Q: What does r²SCAN give for vacancy-mediated Co diffusion in orthorhombic rhodium silicide in Pnma (substitutional on the Rh site, paired with a Rh vacancy, b < a < c setting) (remark: this method missed its lab check; an upper bound)?
A: The activation energy of diffusion at a fixed vacancy concentration is 2.58 eV.

Q: What does PBEsol on r²SCAN geometries give for vacancy-mediated Sc diffusion in cubic rhodium aluminide in Pm-3m (occupying the Rh lattice site, associated with a missing Rh atom) (remark: the same calculation in r2SCAN missed its lab check; may not be converged with the cell's size; an upper bound)?
A: The activation energy of diffusion at a fixed vacancy concentration is 3.49 eV.

Task: estimate the PBEsol on r²SCAN geometries result for vacancy-mediated Al diffusion in orthorhombic titanium disilicide in Cmcm (Si-site substitution plus Si vacancy, a < c < b cell convention) (remark: the same calculation in r2SCAN missed its lab check).
Answer: activation energy of diffusion at a fixed vacancy concentration 0.68 eV

Task: estimate the r²SCAN result for vacancy-mediated Ti diffusion in cubic trimolybdenum silicide in Pm-3n (occupying the Mo lattice site, associated with a missing Mo atom) (remark: this method missed its lab check).
Answer: activation energy of diffusion at a fixed vacancy concentration 3.29 eV

Task: estimate the RPBE on r²SCAN geometries result for vacancy-mediated Sn diffusion in cubic niobium monocarbide in Fm-3m (occupying the C lattice site, associated with a missing C atom) (remark: the same calculation in r2SCAN missed its lab check; the ideal crystal is unstable in this method).
Answer: activation energy of diffusion at a fixed vacancy concentration 2.63 eV

Task: estimate the RPBE on r²SCAN geometries result for vacancy-mediated Rh diffusion in cubic nickel disilicide in Fm-3m (occupying the Si lattice site, associated with a missing Si atom) (remark: the same calculation in r2SCAN missed its lab check; a lower, disordered structure isn't counted; may not be converged with the cell's size; an upper bound).
Answer: activation energy of diffusion at a fixed vacancy concentration 1.53 eV

Q: What does optB86b-vdW on r²SCAN geometries give for Ca migration by the vacancy mechanism in NiAl in Pm-3m (on Al's site, paired with a vacancy of Al) (remark: the same calculation in r2SCAN missed its lab check)?
A: The activation energy of diffusion at a fixed vacancy concentration is 1.50 eV.

Q: What does optB86b-vdW on r²SCAN geometries give for vacancy-mediated Ni diffusion in cubic hafnium carbide in Fm-3m (occupying the Hf lattice site, associated with a missing Hf atom) (remark: the same calculation in r2SCAN missed its lab check; a lower path may be missing)?
A: The activation energy of diffusion at a fixed vacancy concentration is 2.39 eV.

Q: What does optB86b-vdW on r²SCAN geometries give for vacancy-mediated In diffusion in hexagonal molybdenum phosphide in P-6m2 (occupying the Mo lattice site, associated with a missing Mo atom) (remark: the same calculation in r2SCAN missed its lab check; a structure wasn't relaxed in its final electronic state; a saddle isn't fully relaxed)?
A: The activation energy of diffusion at a fixed vacancy concentration is 3.57 eV.

Task: estimate the RPBE on r²SCAN geometries result for vacancy-mediated Cd diffusion in hexagonal tantalum nitride in P-62m (occupying the Ta lattice site, associated with a missing Ta atom) (remark: the same calculation in r2SCAN missed its lab check; may not be converged with the cell's size).
Answer: activation energy of diffusion at a fixed vacancy concentration 4.23 eV

Task: estimate the optB86b-vdW on r²SCAN geometries result for vacancy-mediated Ti diffusion in cubic Mo3Al in Pm-3n (occupying the Mo lattice site, associated with a missing Mo atom) (remark: the same calculation in r2SCAN missed its lab check; an upper bound).
Answer: activation energy of diffusion at a fixed vacancy concentration 3.27 eV

Q: What does PBEsol on r²SCAN geometries give for vacancy-mediated Au diffusion in cubic IrAl in Pm-3m (occupying the Ir lattice site, associated with a missing Ir atom) (remark: the same calculation in r2SCAN missed its lab check; an upper bound)?
A: The activation energy of diffusion at a fixed vacancy concentration is 4.49 eV.